DFT results

compound, functional, mean distance from Li to its 4 nearest neighbours [Å]
monoclinic lithium metaborate, GGA-PBEsol, 1.961